First-principles data

| compound | case | theory | remark | result |
|---|---|---|---|---|
| reaction ZrCl* + H* → Zr* + HCl* on Al-terminated D023-ZrAl3(110) | - | harmonic transition-state theory on r²SCAN+rVV10//rev-vdW-DF2 | the same calculation in rev-vdW-DF2 missed its lab check on barriers; no saddle was found on the path | log10 of the reverse rate coefficient in s⁻¹ per surface site at 300 °C, for unit coverages of the reacting species 13.1 |
| dissociation of adsorbed SiH2Cl2 into adsorbed SiHCl2 and H on Ni/Si-terminated NiSi(111) with 6.9 preadsorbed Cl atoms per nm² | slab area 1.16 × 10⁻¹⁴ cm² per cell | harmonic transition-state theory on rev-vdW-DF2 | this method missed its lab check on clean surfaces' barriers; the layer rearranges into a higher form than its reference, and a lower one may exist | log10 of the reverse rate coefficient in s⁻¹ per surface site at 300 °C, for unit coverages of the reacting species 8.9 |
| AlH(CH3)2(ads) → AlH(CH3)(ads) + CH3(ads) on Al3Ta(110) (Al termination, Ta precoverage 17.9 nm⁻²) | slab area 1.4 × 10⁻¹⁴ cm² per cell | harmonic transition-state theory on optB88-vdW//rev-vdW-DF2 | the same calculation in rev-vdW-DF2 missed its lab check on clean surfaces' barriers; an adsorbed state may be short-lived; the barrier may be too high, as the path starts above the reactants' lowest state; further bonds break past the saddle | log10 of the reverse rate coefficient in s⁻¹ per surface site at 300 °C, for unit coverages of the reacting species 4.7 |
| SiH3CH3(ads) → CH3(ads) + SiH3(ads) on NbSi2(10-12) (Si termination, I precoverage 5.2 nm⁻²) | slab area 1.53 × 10⁻¹⁴ cm² per cell | harmonic transition-state theory on RPBE//rev-vdW-DF2 | the layer rearranges into a higher form than its reference, and a lower one may exist; an adsorbed state may be short-lived; the surface itself rearranges; a lower path, on which other bonds change too, may exist | log10 of the reverse rate coefficient in s⁻¹ per surface site at 300 °C, for unit coverages of the reacting species -11.2 |
| reaction NiCl2* + H* -> NiCl* + HCl* on silicon-terminated NiSi2(111) precovered with 7.8 H/nm² | slab area 1.15 × 10⁻¹⁴ cm² per cell | harmonic transition-state theory on optB88-vdW//rev-vdW-DF2 | the same calculation in rev-vdW-DF2 missed its lab check on clean surfaces' barriers; an adsorbed state may be short-lived; the layer rearranges into a higher form than its reference, and a lower one may exist | log10 of the reverse rate coefficient in s⁻¹ per surface site at 300 °C, for unit coverages of the reacting species 3.8 |
| SiH3CH3* dissociation to SiH2CH3* + H* on the (10-12) face of Si-terminated TaSi2 carrying 3.9 N(CH3)2 per nm² | slab area 1.53 × 10⁻¹⁴ cm² per cell | harmonic transition-state theory on RPBE//rev-vdW-DF2 | the surface itself rearranges; the layer rearranges into a higher form than its reference, and a lower one may exist; getting through the layer probably has a higher barrier | log10 of the reverse rate coefficient in s⁻¹ per surface site at 300 °C, for unit coverages of the reacting species 5.9; log10 of the reactive sticking coefficient at 300 °C, neglecting site blocking by the layer -12.1 |
| decomposition of adsorbed RuH2(PF3)2 to adsorbed RuH2(PF3) and adsorbed PF3 on Al/Ru-terminated RuAl(110) | - | harmonic transition-state theory on rev-vdW-DF2 | this method missed its lab check on barriers; a ligand is bound by another atom than usual | log10 of the reverse rate coefficient in s⁻¹ per surface site at 300 °C, for unit coverages of the reacting species 8.2 |
| the reaction Hf(MeCp)2* → Hf(cyclo[C(CH2)CHCHCHCH])(MeCp)* + H* on Hf/N-terminated HfN(100) | - | harmonic transition-state theory on rev-vdW-DF2 | this method missed its lab check on barriers; an adsorbate's ring lies on the surface, and has nearly left its metal; the barrier may be too low, as DFT didn't follow the whole path | log10 of the reverse rate coefficient in s⁻¹ per surface site at 300 °C, for unit coverages of the reacting species -1.0 |
| the reaction Mo(PF3)* → Mo* + PF3* on Mo/Si-terminated tetragonal MoSi2(110) | - | harmonic transition-state theory on rev-vdW-DF2 | this method missed its lab check on barriers; the saddle has no imaginary mode on a rigid slab | log10 of the reverse rate coefficient in s⁻¹ per surface site at 300 °C, for unit coverages of the reacting species 11.4 |
| the reaction AlH2* + NiCl2* → AlH2Cl* + NiCl* on Al-terminated NiAl(100) | - | harmonic transition-state theory on optB88-vdW//rev-vdW-DF2 | the same calculation in rev-vdW-DF2 missed its lab check on barriers; a lower minimum than the products' lies just after the saddle | log10 of the reverse rate coefficient in s⁻¹ per surface site at 300 °C, for unit coverages of the reacting species 8.3 |
| reaction RuCp2* + O* → Ru(Cp)* + cyclo[CH(O)CHCHCHCH]* on Ru(10-15) | - | harmonic transition-state theory on r²SCAN+rVV10//rev-vdW-DF2 | the same calculation in rev-vdW-DF2 missed its lab check on barriers; an adsorbate's ring lies on the surface, and has nearly left its metal; only an estimate, as no saddle converged | log10 of the reverse rate coefficient in s⁻¹ per surface site at 300 °C, for unit coverages of the reacting species -8.4 |
| the reaction SiH* → H* + Si* on Si-terminated Mo3Si(110) precovered with 14.8 Si per nm² | 1.35 nm² cell | harmonic transition-state theory on r²SCAN+rVV10//rev-vdW-DF2 | the same calculation in rev-vdW-DF2 missed its lab check on clean surfaces' barriers; the surface itself rearranges; the layer has a lower arrangement that the search missed | log10 of the reverse rate coefficient in s⁻¹ per surface site at 300 °C, for unit coverages of the reacting species 7.2 |